AlAgSe$_{2}$ in P4$_{2}$/m, no. 84, Si-for-Al substitution, site fraction 1/8 by r²SCAN -> total spin moment per cell 1 Bohr magnetons, highest spin moment of any atom 0.232 Bohr magnetons
Sr$_{2}$Zn$_{2}$GeSn in P-6m2, no. 187, Al-for-Ge substitution, site fraction 1/4 by optB88-vdW (remark: doubtful: it includes the strain energy of another functional's geometry) -> substitutional energy 0.64 eV
Bi$_{2}$Ba$_{5}$O$_{2}$ in P4/mmm, no. 123, neutral vacancy on the Bi sublattice (8-fold site), supercell of 36 atoms by EV93 (remark: doubtful: the moment doesn't fit the electron count, so bands are partly filled on this k-mesh) -> total spin moment per cell 0.742 Bohr magnetons, highest spin moment of any atom 0.014 Bohr magnetons
Rb2SrSn2Se4 in C2/m, (100) surface, 7.9 Å film by r²SCAN -> surface energy γ 0.17 J/m2